First-principles data

[PBE0-D3(BJ)//ωB97X-D3(BJ)] gas-phase dissociative electron attachment e⁻ + MnMe(CO)2 → Mn(CO)2⁻ + CH3 (remark: not checked against measurements; a ground state's spin is unsure): thermochemical threshold energy at 0 K = 1.33 eV
[r2SCAN-D4//ωB97X-D3(BJ)] gas-phase dissociative ionization e⁻ + NbEtCl4 → NbEtCl3 + Cl⁺ + 2 e⁻ (remark: not checked against measurements): thermochemical threshold energy at 0 K = 16.40 eV
[B2GP-PLYP-D3(BJ)//ωB97X-D3(BJ)] the gas-phase dissociative electron attachment e⁻ + NEt2 → NEt⁻ + C2H5, parent molecule: diethylaminyl radical (remark: not checked against measurements): thermochemical threshold energy at 0 K = 2.85 eV
[B2GP-PLYP-D3(BJ)//ωB97X-D3(BJ)] the gas-phase dissociative ionization e⁻ + Mg(NH2)(OiPr) → Mg(NH2) + OiPr⁺ (rearranged) + 2 e⁻ (remark: not checked against measurements): thermochemical threshold energy at 0 K = 9.78 eV
[r2SCAN-D4//ωB97X-D3(BJ)] gas-phase dissociative ionization e⁻ + CdMe2 → CdMe⁺ + CH3 + 2 e⁻ (remark: not checked against measurements): thermochemical threshold energy at 0 K = 9.58 eV
[PBE0-D3(BJ)//ωB97X-D3(BJ)] electron ionization of gaseous CuO with loss of a neutral oxygen atom to leave Cu⁺ + 2e⁻ (remark: not checked against measurements): thermochemical threshold energy at 0 K = 10.69 eV
[PBE0-D3(BJ)//ωB97X-D3(BJ)] gas-phase electron-impact dissociative ionization MnBr(CO)5 + e⁻ → Br⁺ + Mn(CO)5 + 2e⁻ (remark: not checked against measurements; the double hybrid and the other functionals disagree): thermochemical threshold energy at 0 K = 14.41 eV
[PBE0-D3(BJ)//ωB97X-D3(BJ)] gas-phase dissociative ionization e⁻ + BMe(NH2)2 → B(NH2)2⁺ + CH3 + 2 e⁻ (remark: not checked against measurements): thermochemical threshold energy at 0 K = 10.22 eV
[B2GP-PLYP-D3(BJ)//ωB97X-D3(BJ)] gas-phase dissociative electron attachment e⁻ + TiEt → Ti⁻ + C2H5 (remark: not checked against measurements): thermochemical threshold energy at 0 K = 1.85 eV
[PBE0-D3(BJ)//ωB97X-D3(BJ)] dissociative attachment process e + AlH(PH3) → H + Al(PH3)⁻ in the gas phase (remark: not checked against measurements): thermochemical threshold energy at 0 K = 2.24 eV
[CCSD(T)//ωB97X-D3(BJ)] gas-phase dissociative ionization e⁻ + isoprene → CH2CHC(CH2)2 + H⁺ + 2 e⁻, parent molecule: 2-methyl-1,3-butadiene: thermochemical threshold energy at 0 K = 17.47 eV
[CCSD(T)//ωB97X-D3(BJ)] gas-phase dissociative electron attachment e⁻ + Ga(allyl)Me2 → GaMe2 + allyl⁻ (remark: not checked against measurements): thermochemical threshold energy at 0 K = 2.18 eV
[ωB97M-V//ωB97X-D3(BJ)] gas-phase dissociative ionization e⁻ + Si(NEtMe)(OMe)2 → Si(NEtMe)(OMe) + OCH3⁺ (rearranged) + 2 e⁻ (remark: not checked against measurements): thermochemical threshold energy at 0 K = 9.76 eV
[B2GP-PLYP-D3(BJ)//ωB97X-D3(BJ)] gas-phase ion-pair formation e⁻ + Ga(vinyl)2 → Ga(vinyl)⁺ + C2H3⁻ + e⁻ (remark: not checked against measurements): thermochemical threshold energy at 0 K = 9.05 eV
[r2SCAN-D4//ωB97X-D3(BJ)] gas-phase dissociative electron attachment e⁻ + PMe2(NHtBu) → PMe2 + NHtBu⁻ (remark: not checked against measurements): thermochemical threshold energy at 0 K = 2.29 eV
[r2SCAN-D4//ωB97X-D3(BJ)] the gas-phase ion-pair formation e⁻ + AlCl3(PH3) → AlCl2(PH3)⁺ + Cl⁻ + e⁻ (remark: not checked against measurements): thermochemical threshold energy at 0 K = 7.91 eV